HSE06 + spin-orbit coupling run on CaHfSiO5 (C2/c), electrons finished: Seebeck coefficient at 600 K and a carrier concentration of 1e+18 cm⁻³ = -551 uV/K, Seebeck coefficient at 600 K and a carrier concentration of 1e+19 cm⁻³ = -357 uV/K, Seebeck coefficient at 600 K and a carrier concentration of 1e+20 cm⁻³ = -189 uV/K, Seebeck coefficient at 600 K and a carrier concentration of 1e+21 cm⁻³ = -79 uV/K
HSE06 + spin-orbit coupling run on HfTi2O6 (C2/m), electrons finished: Seebeck coefficient at room temperature and a carrier concentration of 1e+18 cm⁻³ = -573 uV/K, Seebeck coefficient at room temperature and a carrier concentration of 1e+19 cm⁻³ = -377 uV/K, Seebeck coefficient at room temperature and a carrier concentration of 1e+20 cm⁻³ = -194 uV/K, Seebeck coefficient at room temperature and a carrier concentration of 1e+21 cm⁻³ = -76 uV/K